DFT results

Al7 Au1 Ca2 (P-4m2) by r2SCAN → average volume of calcium atoms by Bader partitioning 14.8 Å^3, average volume of gold atoms by Bader partitioning 32.8 Å^3, average volume of aluminum atoms by Bader partitioning 20.4 Å^3
Ca1 Pd3 S4 (Pm-3n) by r2SCAN → average volume of calcium atoms by Bader partitioning 12.5 Å^3, average volume of palladium atoms by Bader partitioning 18.0 Å^3, average volume of sulfur atoms by Bader partitioning 20.3 Å^3
Sc1 Y2 Zn2 (Immm) by r2SCAN → average volume of yttrium atoms by Bader partitioning 20.2 Å^3, average volume of scandium atoms by Bader partitioning 18.6 Å^3, average volume of zinc atoms by Bader partitioning 30.9 Å^3
C1 Ru3 Th1 (Pm-3m) by r2SCAN → average volume of thorium atoms by Bader partitioning 18.4 Å^3, average volume of ruthenium atoms by Bader partitioning 15.9 Å^3, average volume of carbon atoms by Bader partitioning 8.3 Å^3
YC (C2/m) by r²SCAN+rVV10 → average volume of yttrium atoms by Bader partitioning 21.3 Å^3, average volume of carbon atoms by Bader partitioning 13.9 Å^3
As4 Hf2 Ni4 Zr1 (Pm) by r2SCAN → average volume of hafnium atoms by Bader partitioning 13.5 Å^3, average volume of zirconium atoms by Bader partitioning 13.7 Å^3, average volume of nickel atoms by Bader partitioning 13.0 Å^3, average volume of arsenic atoms by Bader partitioning 20.6 Å^3
Cs1 F6 Na1 W1 (P-31c) by r²SCAN+U → average volume of cesium atoms by Bader partitioning 37.5 Å^3, average volume of sodium atoms by Bader partitioning 8.4 Å^3, average volume of tungsten atoms by Bader partitioning 11.4 Å^3, average volume of fluorine atoms by Bader partitioning 17.6 Å^3
Fe1 V1 Zr1 (Amm2) by r2SCAN → average volume of zirconium atoms by Bader partitioning 15.3 Å^3, average volume of vanadium atoms by Bader partitioning 14.9 Å^3, average volume of iron atoms by Bader partitioning 17.1 Å^3
Ba2 In1 Lu1 Se5 (Cmc21) by r²SCAN+rVV10 → average volume of barium atoms by Bader partitioning 26.8 Å^3, average volume of lutetium atoms by Bader partitioning 15.0 Å^3, average volume of indium atoms by Bader partitioning 19.9 Å^3, average volume of selenium atoms by Bader partitioning 35.0 Å^3
In1 Rh4 Y3 (R-3m) by r2SCAN → average volume of yttrium atoms by Bader partitioning 14.0 Å^3, average volume of rhodium atoms by Bader partitioning 22.9 Å^3, average volume of indium atoms by Bader partitioning 18.1 Å^3
Cd1 Cl6 K2 Ni1 (R-3m) by r²SCAN+U+rVV10 → average volume of potassium atoms by Bader partitioning 23.1 Å^3, average volume of cadmium atoms by Bader partitioning 14.9 Å^3, average volume of nickel atoms by Bader partitioning 10.0 Å^3, average volume of chlorine atoms by Bader partitioning 30.1 Å^3
F1 Np1 O4 P1 (Pnma) by r²SCAN+U → average volume of neptunium atoms by Bader partitioning 15.7 Å^3, average volume of phosphorus atoms by Bader partitioning 2.8 Å^3, average volume of oxygen atoms by Bader partitioning 15.5 Å^3, average volume of fluorine atoms by Bader partitioning 14.8 Å^3
C13H12Cl2FeN3O3 (P-1) by r²SCAN+rVV10 → average volume of nitrogen atoms by Bader partitioning 12.5 Å^3, average volume of hydrogen atoms by Bader partitioning 6.0 Å^3, average volume of iron atoms by Bader partitioning 8.7 Å^3, average volume of carbon atoms by Bader partitioning 9.4 Å^3, average volume of oxygen atoms by Bader partitioning 15.5 Å^3, average volume of chlorine atoms by Bader partitioning 33.9 Å^3
Au2 Cu1 Ge1 Te4 (I-4) by r²SCAN+rVV10 → average volume of copper atoms by Bader partitioning 16.6 Å^3, average volume of gold atoms by Bader partitioning 28.1 Å^3, average volume of germanium atoms by Bader partitioning 21.5 Å^3, average volume of tellurium atoms by Bader partitioning 32.9 Å^3
Cd1 F3 Li1 (P6322) by r2SCAN → average volume of lithium atoms by Bader partitioning 2.8 Å^3, average volume of cadmium atoms by Bader partitioning 14.5 Å^3, average volume of fluorine atoms by Bader partitioning 14.2 Å^3
O12 Pb3 Yb4 (P-1) by r2SCAN → average volume of lead atoms by Bader partitioning 14.3 Å^3, average volume of ytterbium atoms by Bader partitioning 12.3 Å^3, average volume of oxygen atoms by Bader partitioning 13.7 Å^3